Within HSE06 hybrid DFT, an O vacancy with added 2 H near the interface of amorphous Al2O3 on amorphous InGaZnO4 (1.6 Å into the amorphous InGaZnO4 from interface 2) (remark: one site in one model; includes a wider rearrangement of the stack; a lower structure may be missing; not checked against measurements) is found to have a binding energy relative to 2 separated H interstitials 4.7 Å deep in amorphous InGaZnO₄ (positive for binding), with the Fermi level at the a-InGaZnO₄ CBM of -1.37 eV.